Within r2SCAN meta-GGA, tetragonal Co2Pt4AuCu (P4mm, tetragonal) (under biaxial strain of +3% in the (110) plane, other dimensions fixed) is found to have a DOS within ~0.2 eV of EF of 0.752 states/eV per atom, a degree of spin polarisation around EF of -50.51 %, a highest spin magnetic moment among all atomic sites of 2.295 μ_B, an energy difference ΔE with respect to the unstrained lattice of 30.85 meV per atom and a mean in-plane stress σ∥ (positive = tensile) of 10.52 GPa.
NiRhTe (F-43m) was studied in DFT-LDA, where its DOS within ~0.2 eV of EF equals 1.101 states/eV per atom and its avg. Fermi velocity vF equals 3.714 10⁵ m/s.
Within DFT-LDA, YbPd2Pt (P4/mmm) (+1.6% biaxial strain in the (001) plane) (remark: doubtful: the average over energy may be far from the value at the Fermi level itself, and can even change the other way) is found to have a DOS within ~0.2 eV of EF of 4.905 states/eV per atom.
Within r2SCAN meta-GGA, tetragonal Mg4Sc5Ni (P4/mmm, tetragonal) (ε_[001] = +2%, uniaxial) is found to have a DOS within ~0.2 eV of EF of 0.853 states/eV per atom, an energy difference ΔE with respect to the unstrained lattice of 1.157 meV per atom and a uniaxial stress (+ tensile, − compressive) of 0.828 GPa.